Calculated properties

At the rev-vdW-DF2 level, the band of the symmetric C-H stretch of CH3 bonded to Ga (2 modes per cell) at the reacting site after the step Hf-O-H* + GaMe3 → Hf-O-GaMe2* + CH4 (earlier: HfCl4 binds at O-H and loses Cl as HCl, then H2O replaces the grafted group's Cl with OH, releasing HCl (three times)) on α-cristobalite SiO2(101) with 4.9 single silanols per nm² (1.6 nm² cell) (remark: not checked against measurements; the product may have lower forms) shows an IR intensity per cell with the field normal to the surface of 7.3 km/mol.
According to r2SCAN+rVV10, the band of the C-C stretch of CH bonded to two C and Ru (the lower in wavenumber of 2 such; one mode per cell) at the reacting site after the step Si-H* + RuCp2 → Si-Ru(C5H5)* + CpH on Si(100)-(2×1):H with one H bonded to each Si of every dimer (cell area 1.2 nm²) (remark: not checked against measurements; the product may have lower forms) has an IR intensity per cell with the field normal to the surface of 2.7 km/mol.
At the r2SCAN+rVV10 level, the band of the bend of NH bonded to two B and Si (mixed with the bend of NH bonded to two Si; the lower in wavenumber of 2 such; one mode per cell) at the reacting site after the step N-H* + B2H6 → N-B2H5* + H2 on (0001) surface of β-Si₃N₄ bearing 6.0 NH₂ and 6.0 NH per square nanometer (cell area 1.5 nm²) (remark: not checked against measurements; the product may have lower forms) shows an IR intensity per cell with the field normal to the surface of 6.5 km/mol.
According to rev-vdW-DF2, the band of the O-H stretch of OH bonded to Ga (one mode per cell) at the reacting site before the step O-H* + O-SiH2(NEt2)* → (O)2SiH2* + HNEt2 (earlier: SiH2(NEt2)2 binds at O-H and loses NEt2 as HNEt2) on OH-terminated amorphous InGaZnO₄ (6.9 OH nm⁻²) (cell area 1.2 nm²) (remark: not checked against measurements; one small patch, and a learned potential made the glass) has an IR intensity per cell with the field normal to the surface of 1.9 km/mol.